DFT results

rhombohedral Y₂O₃ (R-3c), neutral Y vacancy, 30-site supercell | r2SCAN | calculated widest gap near the Fermi level: 4.295 eV | calculated gap between filled and empty levels: 0.000 eV; vs experiment: undoped Y2O3 (Ia-3): band gap 5.6 eV (approximate)
B2 MgTl, Sn on the Tl site, x_Sn = 25% | PBEsol | lattice constant a: 3.617 Å | mean distance from the doped site to its 8 nearest neighbours: 3.133 Å | change in volume per atom: 0.076 %
CuPt-ordered Ga₀.₅Al₀.₅As(11-20) surface (R3m), d_slab = 10.1 Å | PBEsol | electron affinity: 4.47 eV
tetragonal ordered Zr₀.₅Ti₀.₅O₂(100) surface (I-4m2), d_slab = 7.8 Å | HSEsol | electron affinity: 3.43 eV
monoclinic Te₂GeO₆(010) surface (P2₁/c), d_slab = 10.3 Å | SevenNet-l3i5 (machine-learned potential) | surface energy: 0.66 J/m2
CuH (P63mc), (10-10) surface, 9.8 Å film | PBEsol | ionization energy: 4.38 eV
rhombohedral B₆P(0001) surface (R-3m), d_slab = 7.9 Å | r2SCAN | electron affinity: 4.22 eV
CrMo2B12 (Immm) | SevenNet-0 (machine-learned potential) | bulk modulus: 247 GPa
trigonal GaAlPAs(11-20) surface (P3m1), d_slab = 7.9 Å | PET-OMAD-S (machine-learned potential) | surface energy: 0.74 J/m2
In3P2As (P3m1), Cd substituting for In (next to 3 As and 1 P), 1 in 12 | PBE | substitution energy: 0.78 eV
trigonal AlBN₂(11-20) surface (P3m1), d_slab = 12.8 Å | PBE | electron affinity: 2.61 eV
epsilon-InSe, P on the Se site (site 2 of 2), 1 out of 16 | LDA (remark: doubtful: it includes the strain energy of another functional's geometry) | substitution energy: 1.49 eV